crystal; space group; case; method; remark; result; expt.
InGa5PSb5; Pmm2, No. 25; -; PBEsol; -; "wavenumber of the lowest-lying optical phonon at the Brillouin zone centre (negative if imaginary) 33.30 cm-1; direction-averaged lattice contribution to the thermal conductivity at 300 K 8.944 W m-1 K-1; mean κ_lat of the monoisotopic crystal at T = 300 K 9.047 W m-1 K-1"; -
InAl2BN4; P-42m; at 2.5 GPa; r2SCAN; -; "wavenumber of the lowest-lying optical phonon at the Brillouin zone centre (negative if imaginary) 215.6 cm-1; direction-averaged lattice contribution to the thermal conductivity at 300 K 47.60 W m-1 K-1; phonon thermal conductivity perpendicular to the c-axis at 300 K 50.45 W m-1 K-1; c-axis phonon thermal conductivity κ_ph at T = 300 K 41.90 W m-1 K-1; mean κ_lat of the monoisotopic crystal at T = 300 K 48.03 W m-1 K-1"; -
SrLaNi2Sb2; P-3m1, No. 164; -; PBEsol; -; wavenumber of the lowest-lying optical phonon at the Brillouin zone centre (negative if imaginary) 53.07 cm-1; -
LaThN2I; P21/m, No. 11; -; HISS+SOC; -; wavenumber of the lowest-lying optical phonon at the Brillouin zone centre (negative if imaginary) 33.92 cm-1; -
silicon carbide (SiC); Cmmm, No. 65; under 6 GPa; PBEsol+D3(BJ); -; wavenumber of the lowest-lying optical phonon at the Brillouin zone centre (negative if imaginary) 213.1 cm-1; -
CaMgPH; R-3m, No. 166; under biaxial strain of +1% in the (11-20) plane; PBEsol; -; wavenumber of the lowest-lying optical phonon at the Brillouin zone centre (negative if imaginary) 122.0 cm-1; -
half-Heusler ScRhTe; -; -; PET-MAD-S 1.6+D3(BJ) (machine-learned potential); -; wavenumber of the lowest-lying optical phonon at the Brillouin zone centre (negative if imaginary) 180.1 cm-1; -
KLiF2; R-3m, No. 166; -; PBEsol; doubtful: two programs disagree under PBEsol; wavenumber of the lowest-lying optical phonon at the Brillouin zone centre (negative if imaginary) 44.77 cm-1; -
ZnV2O6; Amm2; -; PBEsol; -; "wavenumber of the lowest-lying optical phonon at the Brillouin zone centre (negative if imaginary) 47.46 cm-1; ε_∞ (isotropic average) 4.115; direction-averaged n(0) 2.029"; -
wolframite-type magnesium tungstate; -; -; PBEsol; -; wavenumber of the lowest-lying optical phonon at the Brillouin zone centre (negative if imaginary) 97.07 cm-1; -
In4GaSb5; I-4, No. 82; -; PET-OMat-S (machine-learned potential); -; "wavenumber of the lowest-lying optical phonon at the Brillouin zone centre (negative if imaginary) 45.19 cm-1; direction-averaged lattice contribution to the thermal conductivity at 300 K 7.878 W m-1 K-1; phonon thermal conductivity perpendicular to the c-axis at 300 K 7.953 W m-1 K-1; c-axis phonon thermal conductivity κ_ph at T = 300 K 7.728 W m-1 K-1; mean κ_lat of the monoisotopic crystal at T = 300 K 7.905 W m-1 K-1"; -
delafossite ScCuO2; R-3m; -0.8% uniaxial strain along [1-100]; r2SCAN; -; "wavenumber of the lowest-lying optical phonon at the Brillouin zone centre (negative if imaginary) 137.9 cm-1; ε_∞ (isotropic average) 5.523; direction-averaged n(0) 2.350"; -
SiC2N4; Pn-3m, No. 224; under 4 GPa; r2SCAN; -; "wavenumber of the lowest-lying optical phonon at the Brillouin zone centre (negative if imaginary) -161.3 cm-1; ε_∞ (isotropic average) 2.485; direction-averaged n(0) 1.577; signed birefringence (n_ε − n_ω) 0.000"; -
MgCd2ZnSO3; Pm, No. 6; under uniaxial strain of -0.8% in the [010] direction; SevenNet-0 (machine-learned potential); -; wavenumber of the lowest-lying optical phonon at the Brillouin zone centre (negative if imaginary) 57.13 cm-1; -
GeC; P-6m2; -1% biaxial strain in the (0001) plane; PBEsol; -; wavenumber of the lowest-lying optical phonon at the Brillouin zone centre (negative if imaginary) 95.47 cm-1; -
CaMg5As4; P-3m1, No. 164; under biaxial strain of -1.5% in the (10-10) plane; PBEsol; -; wavenumber of the lowest-lying optical phonon at the Brillouin zone centre (negative if imaginary) 66.52 cm-1; -
Rb2PdF5; P4/mmm, No. 123; under biaxial strain of +1.2% in the (100) plane; SevenNet-l3i5 (machine-learned potential); -; wavenumber of the lowest-lying optical phonon at the Brillouin zone centre (negative if imaginary) 36.95 cm-1; -
La2NiCu; Amm2, No. 38; -; r2SCAN; -; wavenumber of the lowest-lying optical phonon at the Brillouin zone centre (negative if imaginary) 61.24 cm-1; -
cubic Cs2NaAlF6; Fm-3m, No. 225; under biaxial strain of -1% in the (001) plane; HSE06; -; wavenumber of the lowest-lying optical phonon at the Brillouin zone centre (negative if imaginary) 80.50 cm-1; -
Mg2AuAl3; R-3m, No. 166; -; PBEsol; -; wavenumber of the lowest-lying optical phonon at the Brillouin zone centre (negative if imaginary) 64.71 cm-1; -
Hg3ZnSeTe3; R3m, No. 160; -; PET-OMAD-S (machine-learned potential); -; wavenumber of the lowest-lying optical phonon at the Brillouin zone centre (negative if imaginary) 15.12 cm-1; -
Zr2Ti2PbSb; I4mm, No. 107; -; HSE06; -; wavenumber of the lowest-lying optical phonon at the Brillouin zone centre (negative if imaginary) 80.18 cm-1; -
Ga2Al3P3As2; R3m, No. 160; (0001) in-plane biaxial strain of +1%, no out-of-plane cell relaxation; r2SCAN; -; "wavenumber of the lowest-lying optical phonon at the Brillouin zone centre (negative if imaginary) 54.17 cm-1; ε_∞ (isotropic average) 8.716; direction-averaged n(0) 2.952"; -
Mg3ZnSe4; R-3m; at 10 GPa; PBEsol; -; "wavenumber of the lowest-lying optical phonon at the Brillouin zone centre (negative if imaginary) 81.75 cm-1; direction-averaged lattice contribution to the thermal conductivity at 300 K 5.391 W m-1 K-1; phonon thermal conductivity perpendicular to the c-axis at 300 K 5.199 W m-1 K-1; c-axis phonon thermal conductivity κ_ph at T = 300 K 5.775 W m-1 K-1; mean κ_lat of the monoisotopic crystal at T = 300 K 5.524 W m-1 K-1"; -
Al5N2As3; R3m, No. 160; -; r2SCAN; -; wavenumber of the lowest-lying optical phonon at the Brillouin zone centre (negative if imaginary) 58.10 cm-1; -
La3Bi2Se; Immm, No. 71; -; PET-OMAD-S (machine-learned potential); -; wavenumber of the lowest-lying optical phonon at the Brillouin zone centre (negative if imaginary) 30.47 cm-1; -
Mg2PbSiAs4; I-4; -; PBEsol; -; wavenumber of the lowest-lying optical phonon at the Brillouin zone centre (negative if imaginary) 53.20 cm-1; -
CdPb3Se2STe; Cm, No. 8; in the CdHg3Se2STe lattice; PET-OMAD-S (machine-learned potential); -; wavenumber of the lowest-lying optical phonon at the Brillouin zone centre (negative if imaginary) 13.51 cm-1; -
HfTiSn2C4; P3m1; -; r2SCAN; -; wavenumber of the lowest-lying optical phonon at the Brillouin zone centre (negative if imaginary) 65.28 cm-1; -
CdZnSSe; P3m1, No. 156; -; r2SCAN+D3(BJ); -; "wavenumber of the lowest-lying optical phonon at the Brillouin zone centre (negative if imaginary) 25.14 cm-1; ε_∞ (isotropic average) 5.857; direction-averaged n(0) 2.420"; -
Zr2CuAl; I4/mmm, No. 139; -; PBEsol; -; wavenumber of the lowest-lying optical phonon at the Brillouin zone centre (negative if imaginary) 101.0 cm-1; -
silica (SiO2); I-42d, No. 122; -; r2SCAN; -; "wavenumber of the lowest-lying optical phonon at the Brillouin zone centre (negative if imaginary) 141.6 cm-1; ε_∞ (isotropic average) 2.151; direction-averaged n(0) 1.466; signed birefringence (n_ε − n_ω) 0.003"; "SiO2 (amorphous): electronic permittivity 2.13 (293 K, square of refractive index); SiO2 (amorphous, vitreous silica): refractive index 1.45; SiO2 (quartz, P3121): size of the birefringence 0.009 (approximate value)"